Q: What does r²SCAN+U, quasi-harmonic to first order give for CsCr(CO₃)₂ (#148)?
A: The average linear thermal expansion coefficient at 300 K (r2SCAN+U) is 11.0 ×10⁻⁶ K⁻¹, the r²SCAN+U average coefficient of linear thermal expansion between 300 and 1000 K is 12.3 ×10⁻⁶ K⁻¹, the thermodynamic Grüneisen parameter at 300 K from r2SCAN with a Hubbard U correction is 0.97 and the αK_T at 300 K from r²SCAN+U is 1.80 MPa/K.

Task: estimate the r²SCAN+U, quasi-harmonic to first order result for NiMo₂O₇ (#148).
Answer: average linear thermal expansion coefficient at 300 K (r2SCAN+U) 11.8 ×10⁻⁶ K⁻¹, thermodynamic Grüneisen parameter at 300 K from r2SCAN with a Hubbard U correction 0.31, r2SCAN+U a-axis linear CTE at 300 K 18.6 ×10⁻⁶ K⁻¹, αb at 300 K from r2SCAN+U 18.6 ×10⁻⁶ K⁻¹ and axial thermal expansivity d(ln c)/dT at 300 K from r2SCAN+U -1.6 ×10⁻⁶ K⁻¹